{"compound": "TaNb6C3N4", "space_group": "Cm", "system": "neutral antisite tantalum on the niobium sublattice (site 6 of 6), supercell size: 42 atoms, reference: pure elements", "method": "HSE06", "remark": "doubtful: it includes the strain energy of another functional's geometry", "formation energy [eV]": -0.06}
{"compound": "BaFeN3", "space_group": "C2/m", "method": "PBEsol", "remark": "without LO-TO splitting", "highest zone-center phonon frequency [cm⁻¹]": 1830}
{"compound": "Ag3Cu (100) surface", "space_group": "P4/nmm", "system": "5.7 Å thick layer", "method": "r2SCAN+D3(BJ)-ATM", "surface energy [J/m²]": 1.35}
{"compound": "NbRuNiAl (110) surface", "space_group": "F-43m", "system": "4.3 Å thick layer", "method": "HSE06", "density of states within about 0.2 eV of the Fermi level [states/eV per atom]": 0.582}
{"compound": "RhCu4Al5 (110) surface", "space_group": "P4/m", "system": "18.6 Å thick layer", "method": "MACE-MPA-0 (machine-learned potential)", "surface energy [J/m²]": 1.39}
{"compound": "TiVWFe9", "space_group": "R3m", "method": "PBEsol", "density of states within about 0.4 eV of the Fermi level [states/eV per atom]": 1.399, "spin polarisation near the Fermi level [%]": -18.08, "largest spin moment on one atom [μB]": 0.971}
{"compound": "KNbO3", "space_group": "Amm2", "system": "F substituting for O (5-fold site), 1 in 24", "method": "r2SCAN+D3(BJ)-ATM", "calculated widest gap near the Fermi level [eV]": 2.055, "calculated gap between filled and empty levels [eV]": 0.000}
{"compound": "Hf3Te2", "space_group": "I4/mmm", "system": "sheet, 2 layers", "method": "rVV10", "cleavage energy [J/m²]": 0.57}